Co3PtNi2 in I41/amd, +1.2% biaxial strain in the (001) plane; PBEsol+DMFT; largest long-lived d-shell local moment in the paramagnetic state 1.188 Bohr magnetons; highest instantaneous on-site magnetic moment of the d electrons 1.739 Bohr magnetons; quasiparticle mass enhancement 1/Z 2.853
CuOPbS in P4/nmm, #129; PBEsol+DMFT; largest long-lived d-shell local moment in the paramagnetic state 0.022 Bohr magnetons; highest instantaneous on-site magnetic moment of the d electrons 0.426 Bohr magnetons; quasiparticle mass enhancement 1/Z 1.010
Zr3Pd2Ni2P4 in Pm; PBEsol+DMFT; largest long-lived d-shell local moment in the paramagnetic state 0.037 Bohr magnetons; highest instantaneous on-site magnetic moment of the d electrons 0.997 Bohr magnetons; quasiparticle mass enhancement 1/Z 1.075
Al5Mn4Ni in P4/mmm, #123, biaxially strained by +2% in the (100) plane; PBEsol+DMFT; largest long-lived d-shell local moment in the paramagnetic state 2.695 Bohr magnetons; highest instantaneous on-site magnetic moment of the d electrons 3.062 Bohr magnetons
NbSe in P6_3/mmc, #194; PBEsol+DMFT; largest long-lived d-shell local moment in the paramagnetic state 0.141 Bohr magnetons; highest instantaneous on-site magnetic moment of the d electrons 1.731 Bohr magnetons; quasiparticle mass enhancement 1/Z 1.149
Cu3V in P6_3/mmc, #194; PBEsol+DMFT; largest long-lived d-shell local moment in the paramagnetic state 2.459 Bohr magnetons; highest instantaneous on-site magnetic moment of the d electrons 2.924 Bohr magnetons
anti-CdI2-type Ti2O in P-3m1, +1% uniaxial strain along [0001]; PBEsol+DMFT; largest long-lived d-shell local moment in the paramagnetic state 0.092 Bohr magnetons; highest instantaneous on-site magnetic moment of the d electrons 1.576 Bohr magnetons; quasiparticle mass enhancement 1/Z 1.226
Nb2PtAl3 in R-3m; PBEsol+DMFT; largest long-lived d-shell local moment in the paramagnetic state 0.112 Bohr magnetons; highest instantaneous on-site magnetic moment of the d electrons 1.746 Bohr magnetons; quasiparticle mass enhancement 1/Z 1.091
AgCo7Ta4 in R-3m, #166, -3% axial strain along [1-100] at fixed cross-section; PBEsol+DMFT; largest long-lived d-shell local moment in the paramagnetic state 0.324 Bohr magnetons; highest instantaneous on-site magnetic moment of the d electrons 1.497 Bohr magnetons; quasiparticle mass enhancement 1/Z 1.394
N5TiZr4 in C2/m, #12; PBEsol+DMFT; largest long-lived d-shell local moment in the paramagnetic state 0.158 Bohr magnetons; highest instantaneous on-site magnetic moment of the d electrons 1.423 Bohr magnetons; quasiparticle mass enhancement 1/Z 1.087
B4Rh2Ta in Immm, #71; PBEsol+DMFT; largest long-lived d-shell local moment in the paramagnetic state 0.041 Bohr magnetons; highest instantaneous on-site magnetic moment of the d electrons 1.259 Bohr magnetons; quasiparticle mass enhancement 1/Z 1.054
Fe2Pt in P-3m1, #164, at 5 GPa; PBEsol+DMFT; largest long-lived d-shell local moment in the paramagnetic state 2.499 Bohr magnetons; highest instantaneous on-site magnetic moment of the d electrons 2.728 Bohr magnetons
BaCrSe3 in Pm-3m, #221, using the BaMoSe3 cell parameters; PBEsol+DMFT; largest long-lived d-shell local moment in the paramagnetic state 3.182 Bohr magnetons; highest instantaneous on-site magnetic moment of the d electrons 3.423 Bohr magnetons
NiPdSiSr in P-6m2, #187; PBEsol+DMFT; largest long-lived d-shell local moment in the paramagnetic state 0.063 Bohr magnetons; highest instantaneous on-site magnetic moment of the d electrons 0.939 Bohr magnetons; quasiparticle mass enhancement 1/Z 1.135
BaV3O8 in C2/m; PBEsol+DMFT; largest long-lived d-shell local moment in the paramagnetic state 0.925 Bohr magnetons; highest instantaneous on-site magnetic moment of the d electrons 1.528 Bohr magnetons
CuNa2S4Sb in Amm2, #38, ε_biax = +3% in the (001) plane, all other strains zero; PBEsol+DMFT; largest long-lived d-shell local moment in the paramagnetic state 0.059 Bohr magnetons; highest instantaneous on-site magnetic moment of the d electrons 0.396 Bohr magnetons; quasiparticle mass enhancement 1/Z 1.016
CrS2 in Fmm2, #42; PBEsol+DMFT; largest long-lived d-shell local moment in the paramagnetic state 0.056 Bohr magnetons; highest instantaneous on-site magnetic moment of the d electrons 1.918 Bohr magnetons
CoReSe4 in Cmmm, #65; PBEsol+DMFT; largest long-lived d-shell local moment in the paramagnetic state 0.253 Bohr magnetons; highest instantaneous on-site magnetic moment of the d electrons 1.350 Bohr magnetons; quasiparticle mass enhancement 1/Z 1.138
MnCoAl in I4mm; PBEsol+DMFT; largest long-lived d-shell local moment in the paramagnetic state 2.315 Bohr magnetons; highest instantaneous on-site magnetic moment of the d electrons 2.846 Bohr magnetons
Fe2PdPtTe8 in C2/m, #12, ε_biax = +2% in the (001) plane, all other strains zero; PBEsol+DMFT; largest long-lived d-shell local moment in the paramagnetic state 0.982 Bohr magnetons; highest instantaneous on-site magnetic moment of the d electrons 1.851 Bohr magnetons; quasiparticle mass enhancement 1/Z 1.791
CFe2RuZn in P4/mmm, #123; PBEsol+DMFT; largest long-lived d-shell local moment in the paramagnetic state 1.382 Bohr magnetons; highest instantaneous on-site magnetic moment of the d electrons 2.082 Bohr magnetons; quasiparticle mass enhancement 1/Z 3.655
MnRhPtNi in Pmmm; PBEsol+DMFT; largest long-lived d-shell local moment in the paramagnetic state 3.536 Bohr magnetons; highest instantaneous on-site magnetic moment of the d electrons 3.720 Bohr magnetons
As3Ir4Lu2Mn in P-4m2, #115, using the La2MnIr4As3 cell parameters; PBEsol+DMFT; largest long-lived d-shell local moment in the paramagnetic state 3.056 Bohr magnetons; highest instantaneous on-site magnetic moment of the d electrons 3.328 Bohr magnetons
N6TaTiZr4 in Amm2, #38, biaxially strained by -2% in the (100) plane; PBEsol+DMFT; largest long-lived d-shell local moment in the paramagnetic state 0.073 Bohr magnetons; highest instantaneous on-site magnetic moment of the d electrons 1.407 Bohr magnetons; quasiparticle mass enhancement 1/Z 1.031